r2SCAN predicts that the barium iron oxide Ba₂FeO₃ (space group No. 71) (remark: doubtful) has a minimum optical phonon frequency ω_min at the Γ point (imaginary modes negative) of -44.21 1/cm.

HSE06 predicts that BaSr (space group Cmmm) has a minimum optical phonon frequency ω_min at the Γ point (imaginary modes negative) of 35.37 1/cm.

PET-OMat-S+D3(BJ) (machine-learned potential) gives the calcium sodium sulfide CaNa₂S₂ (space group No. 164) a minimum optical phonon frequency ω_min at the Γ point (imaginary modes negative) of 137.6 1/cm.

r2SCAN predicts that In2SnBr2I2 (space group C2/m) has a minimum optical phonon frequency ω_min at the Γ point (imaginary modes negative) of -28.23 1/cm, a one-third of the trace of the high-frequency dielectric tensor of 6.446 and a n_∞ (orientational average) of 2.539.

HSE03 gives the Ni-Ag-Zn compound Ni₂AgZn (space group No. 123) a minimum optical phonon frequency ω_min at the Γ point (imaginary modes negative) of 130.4 1/cm.

PBEsol predicts that Sr2ZnO2Br2 (space group C2/m) (+1% biaxial strain in the (100) plane, other dimensions held) has a minimum optical phonon frequency ω_min at the Γ point (imaginary modes negative) of 56.40 1/cm, a one-third of the trace of the high-frequency dielectric tensor of 3.845 and a n_∞ (orientational average) of 1.961.

PBEsol gives SrPtAl2Si (space group I4mm) a minimum optical phonon frequency ω_min at the Γ point (imaginary modes negative) of 115.3 1/cm, a phonon-limited basal-plane resistivity at 300 K of 15.32 uOhm cm, an e-ph resistivity at 300 K (I ∥ c) of 22.28 uOhm cm, a total EPC strength λ of 0.360 and an electronic MFP λ_e (T = 300 K) of 9.027 nm.

PBEsol gives the Ti-Mo-Cu compound Ti₂Mo₂Cu (space group No. 139) a minimum optical phonon frequency ω_min at the Γ point (imaginary modes negative) of 130.9 1/cm.

PBEsol predicts that the Ir-Cu-Zn compound IrCuZn₄ (space group No. 123) has a minimum optical phonon frequency ω_min at the Γ point (imaginary modes negative) of 43.57 1/cm, a phonon-limited basal-plane resistivity at 300 K of 18.43 uOhm cm, an e-ph resistivity at 300 K (I ∥ c) of 17.34 uOhm cm, a total EPC strength λ of 0.564 and an electronic MFP λ_e (T = 300 K) of 7.078 nm.

LDA predicts that Ta2CrCo (space group Fm-3m) has a minimum optical phonon frequency ω_min at the Γ point (imaginary modes negative) of 162.1 1/cm.

MACE-MPA-0 (machine-learned potential) predicts that Ag4NiAu (space group P4/mmm) (on the lattice of Rh4NiAu) has a minimum optical phonon frequency ω_min at the Γ point (imaginary modes negative) of 68.86 1/cm.

PBEsol predicts that ScMn2Si2 (space group I4/mmm) has a minimum optical phonon frequency ω_min at the Γ point (imaginary modes negative) of 182.9 1/cm.